Crystal & Space group & Theory & Bulk modulus [GPa] \\
\hline
Mn2AlC & P63/mmc & r2SCAN & 166 \\
Hf6 O11 S1 & P2₁/c & r2SCAN & 190 \\
C6 F2 Sc5 Ta2 & R3̄m & r2SCAN & 108 \\
Ba2Cd3O5 & Immm & r2SCAN & 102 \\
Ca3 Co1 Li1 O6 & R3̄c & r2SCAN & 123 \\
Al1 C3 La3 & Pmma & r2SCAN+rVV10 & 66 \\
H4 Li1 Pd3 & Pm3̄m & r2SCAN & 152 \\
Sm2YAu3Sb4 & Cc & r2SCAN & 85 \\
TiV2O7 & Pa-3 & r2SCAN+U & 68 \\
Cs2 I6 Si1 & Fm3̄m & r2SCAN & 10 \\
NaTl8YTe6 & I4/m & r2SCAN+rVV10 & 31 \\
Hf2GeSi3 & Pmmn & r2SCAN & 132 \\
ScZrCo2Si2 & Pmc21 & r2SCAN & 146 \\
C8 Sc4 Zr5 & P1̄ & r2SCAN & 158 \\
As1 O5 Ta1 & Pnma & r2SCAN & 122 \\
Ge3 K1 Ni4 & P4/mmm & r2SCAN & 60 \\